First-principles data

* threefold-coordinated Si atom with one dangling bond and three C neighbours, near the interface between SiO2 and 4H-SiC(11-20), 0.8 Å into the 4H-SiC from interface 1, total charge +1, reaction: Si-H + H in a bond of the channel → bare Si + H2: HISS (remark: one path at one site in one model; the bonds that change differ from those named; the H2 is bound to the site; may include a change elsewhere in the stack; the same calculation in HSE06 missed its lab check) energy of the initial state relative to the neutral dangling bond alone, H2 in the gas and a hole at the valence edge of 4H-SiC -2.40 eV, energy of the transition state relative to the neutral dangling bond alone, H2 in the gas and a hole at the valence edge of 4H-SiC -1.14 eV, energy of the final state relative to the neutral dangling bond alone, H2 in the gas and a hole at the valence edge of 4H-SiC -2.12 eV
* the gas-phase dissociative electron attachment e⁻ + Pt(OH)(hfac) → Pt(OH) + hfac⁻, hfac: hexafluoroacetylacetonato: r2SCAN-D4//ωB97X-D3(BJ) (remark: not checked against measurements) thermochemical threshold energy at 0 K -0.31 eV